First-principles data

At the r2SCAN level, orthorhombic ordered Na1.5Li0.5ZnS2 (Imm2, No. 44) (ε_[100] = +2.4%, uniaxial) shows a first-shell Li bond distance (max.) of 2.357 Å.
At the HSE06@PBE level, monoclinic Ag2TeO3 (C2/m, No. 12) shows a calculated smallest direct gap of 2.451 eV.
At the PBE level, hexagonal VTaN2 (P-6m2, No. 187) (remark: doubtful) shows an average DOS within approximately ±0.2 eV of the Fermi level of 0.087 states/eV per atom.
According to SevenNet-l3i5 (machine-learned potential), orthorhombic Nb2MoZrHfN5 (Imm2, No. 44) has a volume per atom of 11.3 Å³/atom.